1. Eu₃IrO₇ (space group Cmcm): r2SCAN meta-GGA total magnetic moment per atom 1.45 Bohr magnetons per atom
2. ZrPd6Pt5 (space group Immm): r2SCAN meta-GGA D(EF) with spin-orbit interaction 1.06 per eV per atom
3. RhAl₅ (space group I4/mcm): r2SCAN meta-GGA 4d-projected local density of states at the Fermi level per eV per rhodium atom 0.15, 3p-projected local density of states at the Fermi level per eV per aluminum atom 0.21
4. Ag₅BiTe₄ (space group Pmmn): HSE06 hybrid DFT calculated electronic band gap 0.40 eV